Simulation summary

- the reaction Rh(C2H4)2(Cp)* → Rh(cyclo[CCHCHCHCH])(C2H4)2* + H* on Rh(211) precovered with 15.7 H per nm², 1.78 nm² cell: r²SCAN+rVV10//rev-vdW-DF2 (remark: the same calculation in rev-vdW-DF2 missed its lab check on clean surfaces' barriers; any barrier to entering the layer is left out; the slab's lower magnetic state isn't used) transition-state energy relative to the gas-phase reactant -0.68 eV
- iridium (space group Fm-3m, no. 225), off-center substitutional B at the Ir site: RPBE + defect scattering theory specific residual resistivity (dilute limit) 4.55 μΩ cm per at.%
- gas-phase dissociative electron attachment e⁻ + TaF4(OiPr) → TaF4 + OiPr⁻: B2GP-PLYP-D3(BJ)//ωB97X-D3(BJ) (remark: not checked against measurements) E_th (thermochemical, 0 K) 3.14 eV
- an O vacancy with added H and F near the interface of amorphous SiO2 on amorphous InGaZnO4 (model 2), 2.3 Å into the amorphous InGaZnO4 from interface 1: HSE06 (remark: one site in one model; shallow levels aren't counted) stable charge state across the a-InGaZnO4 band gap 2 e
- Σ67 (337)[1-10] symmetric tilt grain boundary in diamond-cubic C: r2SCAN (remark: not checked against measurements; a lower structure may exist) separation energy 6.59 J/m²
- amorphous InGaZnO4 surface bearing 6.9 OH groups per nm², reaction O-H* + Hf(NMe2)4 → O-Hf(NMe2)3* + HNMe2 (Hf(NMe2)4 = tetrakis(dimethylamido)hafnium) at a full inhibitor layer of butanethiol (bound by BuSH + OH* → C4H9S* + H2O; 5.2 per nm²), 1.16 nm² cell, gas at 10 Pa: transition-state theory on optB88-vdW//r²SCAN+rVV10 (remark: not checked against measurements; from a constrained structure, not a true saddle; one patch of a glass that a learned potential made; the slab has a lower form; with estimated vibrations) log10 of the forward rate constant from the adsorbed state (s⁻¹) at 250 °C -42.1
- rearranged NH2- and NH-terminated amorphous Si3N4 surface at an adsorbed HCl coverage of 3.4 nm⁻², 1.16 nm² cell: r²SCAN+rVV10 (remark: a rebuilt layer, which a real surface needn't reach; one patch of a glass that a learned potential made) Bader charge state (average net charge) of newly added Cl attached to 1 Si -0.80 e, mean Cl-Si bond length for added Cl bonded to 1 Si 2.083 Å
- zincblende gallium arsenide, cadmium replacing gallium (Cd_Ga), charge -1, no free-carrier scattering: PBEsol (partly with r²SCAN force constants) + T-matrix and Boltzmann transport (remark: the same calculation in r2SCAN missed its lab check on dopants that give free carriers; the defect's scattering is probably a little low) defect concentration n_d that lowers κ_L by 10% at 300 K 1e+19 per cm³, defect concentration n_d that lowers κ_L by 50% at 300 K 3.1e+20 per cm³
- Mo(CH3C(O)CC(CH3)O)(acac)2 adsorbed on Mo(110), acac: acetylacetonate: r²SCAN+rVV10//rev-vdW-DF2 (remark: the same calculation in rev-vdW-DF2 missed its lab check; some starts fell apart, so it may be short-lived) ΔE_form (ref. Mo(s), CH4(g), H2O(g), H2(g)) 10.49 eV
- cassiterite (tin dioxide), scandium replacing tin (Sc_Sn), charge -1, no free-carrier scattering, 1e20 defects/cm³: PBEsol (partly with r²SCAN force constants) + T-matrix and Boltzmann transport (remark: the same calculation in r2SCAN missed its lab check on dopants that give free carriers; the defect's scattering is probably a little low) 300 K lattice thermal conductivity k_⊥c 30.2 W/mK, κ_L ∥ c at 300 K 42.9 W/mK
- gas-phase reaction BH2(NiPr2) → BH3 + iPrN=CMe2: transition-state theory on ωB97M-V//PBE0-D3(BJ) (remark: not checked against measurements; the saddle lies below the separated products) log10 of the high-pressure-limit rate constant in s⁻¹ at 200 °C -7.3, log10 of the high-pressure-limit rate constant in s⁻¹ at 300 °C -3.6, log10 of the high-pressure-limit rate constant in s⁻¹ at 400 °C -1.0
- freestanding ZrO2 membrane with (100) faces and 6 cation layers, derived from the polar oIII polymorph (Pca2_1), polar axis c, with 1 HF taken up on each face per 26 Å² cell: r²SCAN on r²SCAN+rVV10 geometries (remark: not checked against measurements) E_surf (mean of both faces, relative to the crystal and free HF at 0 K) 0.05 J/m², E_rel w.r.t. monoclinic P21/c bulk and HF(g) at 0 K 64.4 meV per cation, bulk energy of the parent phase with respect to monoclinic P21/c bulk 50.0 meV per cation, E_ads per HF on the clean slab (negative if exothermic) -2.331 eV
- gas-phase dissociative electron attachment e⁻ + SiH3(CH2Ph) → SiH3⁻ + CH2Ph: ωB97M-V//ωB97X-D3(BJ) (remark: not checked against measurements) E_th (thermochemical, 0 K) 1.81 eV
- aqueous conversion of [Ni(C3H3O4)(H2O)4]⁺ (octahedral, triplet, ligand bound by 2 carboxyl O, protonated at carboxyl O) to [Ni(C3H3O4)(H2O)5]⁺ (octahedral, triplet, ligand bound by 1 carboxyl O, protonated at carboxyl O), balanced by liquid water; ligand, in any protonation state: malonate: ωB97M-V/SMD//B3LYP-D4 with no outer waters (remark: not checked against measurements) standard ΔG at 25 °C 1.2 kJ mol⁻¹
- TiO2(110) (rutile, chlorinated, terminal Cl: 2.6 nm⁻², bridging Cl: 2.6 nm⁻²), etch step *TiCl2 + *O + HF(g) + HF(g) → *TiCl2-F + *O-H + HF(g) (HF splitting its H-F bond over TiCl2 and O, with a second HF as the proton's relay), at a site where one Ti atom starts bonded to O at 1.83, O at 1.84, O at 1.96, O at 2.01, Cl at 2.47, Cl at 2.50 Å, 1.15 nm² cell: r²SCAN+rVV10 (remark: includes the strain of a crowded layer; sensitive to the slab's thickness; the saddle covers only a later part of the step) q_Bader(Ti, reacting atom) at the TS 2.28 e, q_Bader(O, reacting atom) at the TS -1.27 e
- the gas-phase reaction MoO2Br2 + Si(CH3)(OSiH3)3 → MoO2(CH3)Br + SiBr(OSiH3)3, second reactant: a molecular model of a methyl; surface modeled: a low-k organosilicate: PBE0-D3(BJ)//ωB97X-D3(BJ) (remark: not checked against measurements) enthalpy of reaction at 298 K 43.4 kJ mol⁻¹
- free pair of neutral gallium and selenium atoms, lowest electronic state found: scalar-relativistic r²SCAN E_HOMO at R = 0.6 Å -2.12 eV, E_HOMO at R = 0.7 Å -2.26 eV, E_HOMO at R = 0.8 Å -2.35 eV, E_HOMO at R = 0.9 Å -2.77 eV, E_HOMO at R = 1 Å -3.28 eV, E_HOMO at R = 1.1 Å -3.80 eV
- a-HfO2/a-Al2O3 stack, O atom (bonded to 1 Al at 1.82 Å and 2 Hf at 2.07 to 2.17 Å; 1.6 Å from the defect's centre; 1.3 Å into the amorphous HfO2 from the interface) at an O vacancy (charge +1; spin moment 1 μB; 1.7 Å into the amorphous HfO2 from the interface) in a stack: r²SCAN ΔSCF on HSE06 geometries (remark: atoms' shifts narrowly missed their lab check; one small model of the interface; the mean of any spin-split line; includes a wider rearrangement of the stack; the carrier is trapped on other atoms nearby) O 1s chemical shift relative to the same atom in the absence of the defect -0.23 eV
- 4H-silicon carbide, sodium replacing carbon (Na_C), 4H polytype, hexagonal (h) C site, charge +3, Na relaxed off the site, like an interstitial beside a vacancy: HSE06 (remark: from a small supercell, whose images affect the defect strongly) sodium–carbon separation for the 3rd to 4th closest C atoms in the combined coordination environment of Na and its starting site 2.45 Å, radial force constant for the 3rd to 4th shortest Na–C contacts (counting C atoms neighbouring Na or its unrelaxed site) 1.4 eV/Å², interatomic distance between Na and the 4th nearest of the silicon atoms neighboring it or its starting position 3.07 Å, longitudinal spring constant between sodium and its 4th nearest silicon atom among the neighbors of its relaxed and initial positions 1.0 eV/Å²
- Y2O3 in non-crystalline form, over 5 cells of 105 atoms: r²SCAN on r²SCAN+rVV10 geometries (remark: a learned potential made the glass) calculated Γ-point bandgap (median, with band-tail states) 4.21 eV
- gas-phase dissociative ionization e⁻ + ZrCl3(OEt) → ZrCl3⁺ + OEt + 2 e⁻: r²SCAN-D4//ωB97X-D3(BJ) (remark: not checked against measurements; a structure keeps a stray imaginary mode) E_th (thermochemical, 0 K) 12.60 eV
- dissociative electron capture by gaseous RuF3Cl to give RuF2Cl + F⁻: PBE0-D3(BJ)//ωB97X-D3(BJ) (remark: not checked against measurements; a ground state's spin is unsure) E_th (thermochemical, 0 K) -0.09 eV
- (0001)-oriented α-Al2O3 with a hydroxylated surface (15.3 bridging OH sites/nm²), gain peak (mostly the O-H stretch of weakly hydrogen-bonded OH bonded to two Al) in the infrared difference spectrum (after less before, reacting groups only, field normal to the surface, 20 cm-1 line width) of the step O-H* + O-HfCl3* → (O)2HfCl2* + HCl (earlier: HfCl4 binds at O-H and loses Cl as HCl), 1.4 nm² cell: r²SCAN+rVV10 (remark: such values missed their lab check in r2SCAN+rVV10; the product may have lower forms) harmonic wavenumber 3607 1/cm
- the aqueous cleavage of the In-O bond of In(OH)2(H2O)-OSn(OH)3 (a cluster model of an oxide of In, Ga, Zn or Sn, such as IGZO or ITO) by HF2⁻, 3 further explicit waters, etchant at 1 mol/L, a path on which the metal first binds the new group: ωB97M-V/C-PCM//B3LYP-D4 (remark: this method missed its lab check; rough, as its top isn't a saddle; the metal has fewer neighbors than in many solids, so may react far more easily than its film; the metal may hold too few waters; ωB97M-V's barriers on metals are below measured ones; forms with a further bridge, which can be much lower, were left out) overall free-energy barrier ΔG‡ (25 °C, largest climb from the reactants or any earlier minimum) 37.3 kJ mol⁻¹, decadic logarithm of the Eyring–Polanyi rate per bond in s⁻¹ at 25 °C with etchant at 1 mol dm⁻³ 6.3